Simulation summary

[r2SCAN meta-GGA] Hf15ReO32 (space group P1): calculated Eg = 2.0 eV